DFT results

a-SiO2 surface terminated by 4.1 Si-CH3 nm⁻², reaction MoCl5 → MoCl4* + Cl* (opening one of the surface's Si-O bonds), 1.45 nm² surface unit cell by optB88-vdW//r2SCAN+rVV10 (remark: not checked against measurements; may include the release of crowding strain; one patch of a glass that a learned potential made; the slab may have a lower form) => ΔE_rxn (separated reactants → adsorbed products) 1.03 eV
gas-phase reaction SeMeI → SeMe + I by a collision-limit estimate on ωB97M(2)//PBE0-D3(BJ) (remark: not checked against measurements; spin-orbit coupling is treated only roughly) => log10 of the upper limit to the high-pressure-limit rate constant (s⁻¹) at 200 °C -3.5, log10 of the upper limit to the high-pressure-limit rate constant (s⁻¹) at 300 °C -0.2, log10 of the upper limit to the high-pressure-limit rate constant (s⁻¹) at 400 °C 2.1
the gas-phase dissociation Ga(allyl)Me2 → Ga(allyl)Me + CH3 by ωB97M-V//ωB97X-D3(BJ) (remark: not checked against measurements) => bond dissociation energy (BDE) at 0 K 3.19 eV
amorphous In-Ga-Zn oxide (In:Ga:Zn = 3:1:2), 24 Zn atoms, defect-free, quenched sample 1 by r²SCAN (remark: not checked against measurements; a learned potential made the glass) => initial-state ΔBE(Zn 1s), avg. of the 21 atoms bonded to 4 O vs. avg. of all Zn 0.05 eV, initial-state ΔBE(Zn 1s), avg. of the 3 atoms bonded to 5 O vs. avg. of all Zn -0.34 eV
reaction Mo((CH3)3CN)(N(CH3)2)2* → Mo(N(CH3)2)2* + (CH3)3CN* on Mo(321) by rev-vdW-DF2 => Mo–N distance in the transition state, breaking bond 2.51 Å, ν_imag of the transition state (magnitude, slab frozen) 67 cm⁻¹, net QTAIM charge on the adsorbate in the transition state -1.23 e, zero-point vibrational energy correction to the forward reaction barrier -0.04 eV
the reaction HCO* → CO* + H* on Ru(10-11) by optB88-vdW//rev-vdW-DF2 (remark: the same calculation in rev-vdW-DF2 missed its lab check) => forward barrier Ea,fwd, referenced to the adsorbed reactant 0.59 eV
SiC (polytype 4H, P63mc) with 3.8×10²⁰ cm⁻³ of P impurities at 0.781% occupancy of the Si sublattice, periodic supercell, dopant charge state q = 0, k site next to 4 C, undoped r2SCAN cell parameters, site point group 3m, SOC not included by TASK on r2SCAN geometries (remark: the same calculation in HSE06 missed its lab check; another form is close in energy, and other methods may prefer it) => c-axis optical effective mass of the undoped host at the same electron density in the rigid-band approximation 0.404 m₀, m_opt,⊥c (undoped host, RBA, matched electron concentration) 0.384 m₀
the gas-phase dissociation ZnI2 → ZnI + I by PBE0-D3(BJ)//ωB97X-D3(BJ) (remark: not checked against measurements) => bond dissociation energy (BDE) at 0 K 3.17 eV
wurtzite AlN with In on 8.33% of the cation sites, (0001) film at +2% biaxial strain, one quasi-random Al44In4N48 cell, single domain by r2SCAN+rVV10 => clamped-ion piezoelectric coefficient e33 -0.37 C m⁻², e33 − e33^(0), with e33^(0) the clamped-ion term 2.20 C m⁻², clamped-ion C33 424 GPa
(021) twin grain boundary in monoclinic HfO2 by GGA-PBEsol (remark: not checked against measurements) => GB energy 1.213 J/m²
ZnInGaO4 (space group R3m), point defect Si_O, at the 3a Wyckoff position, nearest neighbours 1 Zn + 3 In, d_avg = 2.13 Å, Δμi = 0 for all exchanged species, referenced to the pure elements by r2SCAN with HSE06 band edges (remark: a lower state may be missing; an unsure finite-size correction; not checked against measurements) => E_form (EF at midgap) 0.21 eV, favoured charge state with the Fermi energy at the middle of the band gap 4 e
gaseous H2, name: hydrogen by ωB97X-D3(BJ) => vibrational zero-point energy 0.275 eV, ωe 4442 cm⁻¹
the reaction CH2C* → CH2* + C* on Si-terminated NbSi2(10-12) by rev-vdW-DF2 (remark: this method missed its lab check) => forward barrier Ea,fwd, referenced to the adsorbed reactant 1.19 eV
amorphous-phase Ga2O3, Ga atom (bonded to 6 O; to 5 O without the defect; 3.71 Å from the defect) at an O vacancy (charge 0; the missing O was bonded to 3 Ga; nearest metals Ga at 1.4 Å, Ga at 1.5 Å, Ga at 2.3 Å, Ga at 3.2 Å and Ga at 3.6 Å) by r²SCAN (remark: such values missed their lab check; a learned potential made the glass) => ⁷¹Ga NMR quadrupolar coupling parameter C_Q 17.4 MHz, quadrupole asymmetry parameter η 0.86
fluorinated α-Al2O3(0001) surface with 15.3 bridging F atoms per nm², surface Al atom (bonded to 2 F and 3 O, and to Si of the adsorbate; 0.7 Å below the adsorbate-free surface's top heavy atom) beside reacted SiH2 (turned into FH2Si (with F from the slab, on Al)), areal coverage of 0.73 per square nanometer by PBEsol ΔSCF on r2SCAN+rVV10 geometries (remark: its lab check passed, but had no case like this; its calibration, in a metal, may not carry over; other products may be lower) => Al 2p3/2 binding energy (referenced to the vacuum level of the adsorbate-free surface, calibrated to one measured line) 80.66 eV
Rh (space group Fm-3m), randomly placed interstitial O atoms, 5.8 per 100 lattice sites by r2SCAN on PBEsol geometries => density of states at the Fermi level 1.2 states/(eV atom)
CHOH_ad → CH_ad + OH_ad on NiSi(010) (Ni/Si-term., b < a < c) by rev-vdW-DF2 => C–O distance in the transition state, breaking bond 1.90 Å, ν_imag of the transition state (magnitude, slab frozen) 307 cm⁻¹, net QTAIM charge on the adsorbate in the transition state -1.34 e, zero-point vibrational energy correction to the forward reaction barrier -0.08 eV
gaseous In(iPr)2, name: diisopropylindium by ωB97M-V//ωB97X-D3(BJ) => weight of In-centered 5p orbitals in the relaxed anion's excess-electron orbital 39 %, weight of In-centered 5s orbitals in the relaxed anion's excess-electron orbital 25 %, weight of C-centered 2p orbitals in the relaxed anion's excess-electron orbital 22 %, weight of H-centered 1s orbitals in the relaxed anion's excess-electron orbital 6 %, portion of the geometry-optimised anion's extra-electron orbital falling outside the shells occupied in the free atoms 5 %, excess-electron orbital RMS radius (optimised anion) 2.3 Å
gaseous Ru(PhEt)(dmbd)⁺, doublet, cation of: (2,3-dimethylbutadiene)(ethylbenzene)ruthenium by ωB97X-D3(BJ) => net Hirshfeld charge on the Ru atom 0.41 e, Hirshfeld charge on the ethylbenzene ligand 0.42 e, Hirshfeld charge on the 2,3-dimethylbutadiene ligand 0.18 e, Hirshfeld spin density on Ru 0.69, Hirshfeld spin population on the ethylbenzene ligand 0.11, Hirshfeld spin population on the 2,3-dimethylbutadiene ligand 0.20
H at an interstitial site in amorphous In-Ga-Zn oxide (In:Ga:Zn = 1:3:6 at. ratio), charge: -1, H–Zn bonds: 1.63 Å and 1.72 Å, nearest O to H: 2.50 Å by r²SCAN (remark: a learned potential made the glass; this method's wavenumbers just missed their lab check) => largest harmonic wavenumber of the hydrogen vibrations 1620 cm⁻¹, Bader charge of H -0.43 e
amorphous mixed oxide of indium, gallium and zinc in the atomic proportions 2:2:1, O atom (bonded to 2 In and 2 Zn at 1.96 to 2.23 Å), defect-free, melt-quenched sample 5 by r2SCAN with semicore states (remark: such values missed their lab check; a learned potential made the glass) => ¹⁷O quadrupole coupling C_Q (eQV_zz/h) -1.96 MHz
O vacancy near the Al2O3/4H-SiC(0001) interface, 0.8 Å into the amorphous Al2O3 from interface 1, the Si face, (0001), of 4H-SiC against Al2O3, at a site bonded to 1 Al + 1 Si, Fermi level at the VBM of 4H-SiC, against O2 molecules by HSE (remark: one site in one model; includes a wider rearrangement of the stack; not checked against measurements) => formation energy (q = 0) 5.49 eV
amorphous mixed oxide of indium, gallium and zinc in the atomic proportions 1:3:2, Ga atom (bonded to 4 O at 1.82 to 1.86 Å) (the 3rd highest in coupling of 3 such), defect-free, melt-quenched sample 7 by HSE06 on r2SCAN geometries (remark: such values missed their lab check; a learned potential made the glass; the sign means little, as η is near 1) => ⁷¹Ga NMR quadrupolar coupling parameter C_Q -15.0 MHz
I atom loss from gaseous CI3 to form CI2 by PBE0-D3(BJ)//ωB97X-D3(BJ) (remark: not checked against measurements) => bond dissociation energy (BDE) at 0 K 2.09 eV